DFT results

[GW (G0W0 from PBE)] defect chalcopyrite HgGa2S4 (I-4): theoretical band gap = 2.69 eV; vs experiment: band gap 2.84 eV (defect chalcopyrite, 298 K)
[DFT-LDA] TiNiSi2 (P4/mmm), -3% biaxial strain in the (001) plane: theoretical band gap = 0.00 eV
[DFT-LDA] TiPt2S2Se4, two-dimensional (2D) nanosheet, uniaxial strain of -2% parallel to the shortest primitive vector: theoretical band gap = 0.46 eV
[HSE06@PBE] spinel cadmium orthostannate: theoretical band gap = 1.53 eV
[rSCAN] YScGaN3 (#156), fixed YScAlN3 cell: theoretical band gap = 1.17 eV
[HSE06 hybrid DFT] LaYAl2O6 (#155): theoretical band gap = 6.21 eV
[PBE0@PBE] pyrite-type SnO2 (Pa-3), -1% biaxial strain in the (111) plane: theoretical band gap = 2.79 eV; vs experiment: unstrained SnO2 (P42/mnm): band gap 3.6 eV (bulk)
[PBE+D3(BJ)] HfPt3SSe7 (#6): theoretical band gap = 0.00 eV